[r²SCAN] 4H-SiC (P63mc) with Se on 1.56% of the Si sites (7.6×10²⁰ cm⁻³), periodic array of neutral dopants, site beside 4 C (quasi-cubic), at the undoped r2SCAN lattice, site symmetry 3m, no spin-orbit coupling (remark: not checked against measurements; another form is close in energy, and other methods may prefer it; other states lie between the host-like edges): calculated doping-induced band gap change between the host-like band edges = -0.092 eV
[TASK on r2SCAN+rVV10 geometries] heavily Si-doped γ-InSe (R3m), [Si] = 5.3×10²⁰ cm⁻³ (3.12% of In sites), bulk, neutral dopants in a periodic supercell, site with 3 Se and 1 In neighbors above the layer midplane (along z), pristine r2SCAN+rVV10 lattice constants, 3m site symmetry, SOC neglected (remark: the same calculation in HSE06 missed its lab check; another form is close in energy, and other methods may prefer it): calculated doping-induced band gap change between the host-like band edges = -0.057 eV
[LAK on r2SCAN geometries] bulk BAs (F-43m) in which 1.56% of the boron sites are occupied by beryllium (impurity density 5.7×10²⁰ cm⁻³), non-SOC calculation, ordered array of neutral impurities, host at its undoped r2SCAN lattice constants (remark: the same calculation in HSE06 missed its lab check): calculated doping-induced band gap change between the host-like band edges = -0.050 eV
[r²SCAN] GaP (F-43m) with Cd on 3.12% of the Ga sites (7.7×10²⁰ cm⁻³), periodic array of neutral dopants, at the undoped r2SCAN lattice, no spin-orbit coupling (remark: the same calculation in HSE06 missed its lab check): calculated doping-induced band gap change between the host-like band edges = -0.065 eV
[TASK on r2SCAN geometries] R3m InGaZnO4 with Zr substituted for 4% of the In atoms (4.9×10²⁰ cm⁻³), Ga and Zn on separate crystal planes, periodically arranged neutral dopants, cell fixed to the undoped r2SCAN one, spin-orbit interaction omitted (remark: the same calculation in HSE06 missed its lab check): calculated doping-induced band gap change between the host-like band edges = 0.013 eV
[LAK on r2SCAN geometries] Sn-substituted cubic SrTiO3 (Pm-3m) ([Sn] = 6.2×10²⁰ cm⁻³, 3.7% of Ti sites), non-SOC calculation, ordered array of neutral impurities, host at its undoped r2SCAN lattice constants (remark: the same calculation in HSE06 missed its lab check; forms that distort the whole host were lower): calculated doping-induced band gap change between the host-like band edges = 0.043 eV
[HSE06 on r2SCAN geometries] Sn-doped GaAs (F-43m, 6.25% of As sites substituted, 1.4×10²¹ cm⁻³), non-SOC calculation, ordered array of neutral impurities, host at its undoped r2SCAN lattice constants (remark: this method missed its lab check): calculated doping-induced band gap change between the host-like band edges = -0.204 eV
[TASK on r2SCAN geometries] Ge (Fd-3m) with Ti on 3.12% of the Ge sites (1.4×10²¹ cm⁻³), periodic array of neutral dopants, at the undoped r2SCAN lattice, no spin-orbit coupling, conduction band edge taken at L (remark: the same calculation in HSE06 missed its lab check; other states lie between the host-like edges; the band edge that is followed isn't the host's outermost in this method): calculated doping-induced band gap change between the host-like band edges = 0.410 eV
[LAK on r2SCAN geometries] cubic SrTiO3 (Pm-3m) with Sb/(Sb+Ti) = 6.25% (1.0×10²¹ cm⁻³), non-SOC calculation, ordered array of neutral impurities, host at its undoped r2SCAN lattice constants (remark: the same calculation in HSE06 missed its lab check; forms that distort the whole host were lower): calculated doping-induced band gap change between the host-like band edges = 0.187 eV
[TASK on r2SCAN geometries] Y-doped β-Ga2O3 (C2/m, 8.33% of Ga sites substituted, 3.2×10²¹ cm⁻³), periodic neutral impurity centers, 6 O in the first coordination shell, pristine r2SCAN lattice vectors, non-SOC calculation (remark: the same calculation in HSE06 missed its lab check): calculated doping-induced band gap change between the host-like band edges = 0.320 eV
[LAK on r2SCAN+rVV10 geometries] 2H-MoTe2 (space group P63/mmc) with Ru replacing 4.17% of the Mo atoms (5.4×10²⁰ cm⁻³), bulk van der Waals crystal, ordered neutral dopants, lattice fixed at undoped-host r2SCAN+rVV10 values, mm2 (C2v) site, without spin-orbit coupling (remark: not checked against measurements; another form is close in energy, and other methods may prefer it; other states lie between the host-like edges): calculated doping-induced band gap change between the host-like band edges = 0.068 eV
[LAK on r2SCAN geometries] InSb (F-43m) with C on 3.12% of the Sb sites (4.5×10²⁰ cm⁻³), periodic array of neutral dopants, at the undoped r2SCAN+rVV10 lattice, no spin-orbit coupling (remark: the same calculation in HSE06 missed its lab check): calculated doping-induced band gap change between the host-like band edges = -0.246 eV